Calculated properties

formula, system, method, remark, initial-state O 1s binding energy relative to the average for oxygen in the defect-free film [eV], initial-state O 1s core-level shift (CLS) from the same atom's binding energy in the pristine structure [eV]
amorphous InGaZnO4 of low density (5.53 g/cm³), "O atom (bonded to 2 Ga and 1 Zn; 3.77 Å from the defect) at interstitial H (charge +1; as a hydroxyl; nearest metals Zn at 2.5 Å, In at 2.6 Å, Zn at 2.6 Å, Ga at 2.7 Å and Zn at 2.9 Å)", r2SCAN, "not checked against measurements; a learned potential made the glass; the structure isn't a minimum in HSE06; includes a lasting rearrangement of the glass; without the cell's charged background, about 0.2 eV higher per unit of positive charge; with the core hole its sign may differ", -0.14, -0.13